DFT results

DFT-HSE06 gives tetragonal FeTi4 in I4/m, No. 87 (pressure: 6 GPa) a lowest zone-centre optic mode frequency (negative when imaginary) of 48.86 cm^-1. DFT-r2SCAN predicts that Zn2Hg2SeS3 in P1 (on the lattice of Zn2Cd2SeS3) has a lowest zone-centre optic mode frequency (negative when imaginary) of 25.99 cm^-1. DFT-PBEsol gives GeS2 in Fdd2 (+4.5% shear strain between [001] and [010]) a lowest zone-centre optic mode frequency (negative when imaginary) of 27.71 cm^-1, a mean high-frequency relative permittivity of 4.755 and a mean long-wavelength refractive index of 2.180. As measured, unstrained GeS2 (orthorhombic, Fdd2) has a refractive index of 2.3 (single crystal, greatest principal value, yellow light). DFT-r2SCAN gives monoclinic In2N4ScY in C2/m, No. 12 a lowest zone-centre optic mode frequency (negative when imaginary) of 121.2 cm^-1, a mean high-frequency relative permittivity of 8.063 and a mean long-wavelength refractive index of 2.840. DFT-HSE06 gives tetragonal Ca2H5Ir in I4mm, No. 107 a lowest zone-centre optic mode frequency (negative when imaginary) of 150.9 cm^-1. DFT-r2SCAN gives CaAuGe in P-6m2 (on the lattice of BaAuGe) a lowest zone-centre optic mode frequency (negative when imaginary) of 27.93 cm^-1. DFT-PBEsol gives tetragonal Ga2La3 in I4/mmm, No. 139 a lowest zone-centre optic mode frequency (negative when imaginary) of 46.27 cm^-1. HISS+SOC predicts that cubic AuBa2Bi in Fm-3m, No. 225 has a lowest zone-centre optic mode frequency (negative when imaginary) of 35.96 cm^-1. DFT-HSE06 predicts that orthorhombic Pd2Ta in Immm, No. 71 (biaxial ε∥ = +3.6%, (001) plane) has a lowest zone-centre optic mode frequency (negative when imaginary) of 103.4 cm^-1. DFT-HSE06 predicts that YPd2Al in P63/mmc (at 3 GPa) has a lowest zone-centre optic mode frequency (negative when imaginary) of 77.02 cm^-1. DFT-PBEsol predicts that tetragonal Ag3GeS4 in I-42m, No. 121 has a lowest zone-centre optic mode frequency (negative when imaginary) of 39.38 cm^-1, a phonon-induced electrical resistivity parallel to the basal plane at 300 K of 132.3 μΩ cm, an e-ph resistivity at 300 K (I ∥ c) of 139.7 μΩ cm, an electron-phonon coupling constant λ of 0.772 and an electronic mean free path at T = 300 K of 1.979 nm. PET-MAD-S 1.6 (machine-learned potential) gives Lu2TeS in R3m a lowest zone-centre optic mode frequency (negative when imaginary) of 102.5 cm^-1. PET-OMat-S (machine-learned potential) gives trigonal AlAs3Ga2 in P3m1, No. 156 (biaxial ε∥ = +1.2%, (0001) plane) a lowest zone-centre optic mode frequency (negative when imaginary) of 38.37 cm^-1. rVV10 predicts that trigonal vanadium(IV) telluride in P-3m1, No. 164 ([1-100], [0001] shear strain component = +2.4%) has a lowest zone-centre optic mode frequency (negative when imaginary) of 96.97 cm^-1. DFT (LDA) predicts that tetragonal As2Ga4NP in P-42m, No. 111 has a lowest zone-centre optic mode frequency (negative when imaginary) of 90.76 cm^-1. PET-OMat-S (machine-learned potential) gives K6OTe2 in P-3m1 a lowest zone-centre optic mode frequency (negative when imaginary) of 34.40 cm^-1, an average lattice thermal conductivity at 300 K of 0.667 W m-1 K-1, an in-plane (⊥ c) lattice thermal conductivity at 300 K of 0.654 W m-1 K-1, a κL along the c axis at 300 K of 0.693 W m-1 K-1 and an isotropic average of the lattice thermal conductivity tensor at 300 K in the absence of isotopic disorder of 0.668 W m-1 K-1. DFT-HSE06 predicts that ZrTe in P4/nmm has a lowest zone-centre optic mode frequency (negative when imaginary) of 54.18 cm^-1. DFT-PBEsol gives hexagonal HfLuN in P-6m2, No. 187 a lowest zone-centre optic mode frequency (negative when imaginary) of 49.72 cm^-1. PET-OMAD-S (machine-learned potential) gives hexagonal ordered TiCuIn0.5Ga0.5 in P-6m2, No. 187 a lowest zone-centre optic mode frequency (negative when imaginary) of 25.22 cm^-1. DFT-PBEsol predicts that tetragonal Pd2PtTa in P4/mmm, No. 123 has a lowest zone-centre optic mode frequency (negative when imaginary) of 107.4 cm^-1. DFT-HSE06 predicts that Hf2ZrInC in P4/mmm (on the lattice of Hf2TiInC) has a lowest zone-centre optic mode frequency (negative when imaginary) of 133.9 cm^-1. DFT-r2SCAN gives Heusler YCu2In in Fm-3m a lowest zone-centre optic mode frequency (negative when imaginary) of 103.5 cm^-1. r²SCAN+D3(BJ) gives VTaCSe2 in P3m1 (+0.75% biaxial strain in the (11-20) plane) a lowest zone-centre optic mode frequency (negative when imaginary) of 106.0 cm^-1. DFT-r2SCAN predicts that Ba4BiAsO8 in Cmmm (-0.75% uniaxial strain along [100]) has a lowest zone-centre optic mode frequency (negative when imaginary) of 12.11 cm^-1.